Al2NP [Pmc21] was studied in r2SCAN+D3(BJ), where its average volume per atom equals 14.5 Å^3/atom.

orthorhombic ZrS2 [Pca2_1] was studied in SCAN (remark: doubtful: it includes the strain energy of another functional's geometry), where its formation enthalpy equals -1.77 eV per atom. Experimentally, ZrS2 (P-3m1) has a formation enthalpy of -135.3 kcal/mol (298 K).

TaCu3 [Pm-3m] (on the lattice of VCu3) was studied in HSE12, where its electronic DOS in a window of about ±0.2 eV centered on the Fermi energy equals 0.732 states/eV per atom and its average Fermi velocity equals 3.219 10⁵ m/s.

rhombohedral Nb2CuC [R-3m] (on the lattice of Nb2AuC) was studied in PBEsol, where its lowest ω_opt(Γ) (< 0 if imaginary) equals 87.70 cm-1.

Cd5OTe4 [I-4m2] was studied in TASK, where its calculated direct band gap equals 1.582 eV.

trigonal InAl2N3 [P-3m1] (at 3 GPa) was studied in PET-MAD-S 1.6 (machine-learned potential), where its average volume per atom equals 9.6 Å^3/atom.

Within PBEsol, tetragonal Li2O [P4_2/mnm] (+1% biaxial strain in the (001) plane) is found to have a cell length a of 4.331 Å, a c-axis lattice parameter of 3.053 Å, a density of 1.733 g cm⁻³, a mean NN distance of 1.908 Å, a shortest O–neighbor distance in the first coordination shell of 1.908 Å and a maximum first-shell O–neighbour separation r_max of 1.914 Å. In the lab, unstrained Li2O (Fm-3m) shows a density of 2.01 g/cm³ (288 to 293 K).

Within PBEsol, orthorhombic ordered Sn0.25Si0.75 [Cmcm] (-2.25% biaxial strain in the (100) plane, other dimensions held) (remark: doubtful) is found to have a ΔE vs. the undeformed cell of 12.04 meV per atom.